First-principles data

Formula & Symmetry & System & Functional & Result \\
\hline
Hf$_{2}$GeC & P4/mmm, No. 123 & - & DFT (PBEsol) & bulk modulus 169 GPa \\
manganese (Mn) & R$\bar{3}$m, No. 166 & - & CHGNet 0.3.0 (machine-learned potential) & lowest optical phonon at the zone centre (negative if imaginary) 61.34 cm⁻¹ \\
silica (SiO$_{2}$) & Cc, No. 9 & (010) plane strained biaxially by +0.8% & DFT (PBEsol) & energy relative to the unstrained cell 0.436 meV/atom; mean in-plane stress, positive in tension 0.568 GPa \\
AuLaO$_{2}$ & R$\bar{3}$m, No. 166 & - & hybrid DFT (HSE06) & volume 19.3 Å³/atom \\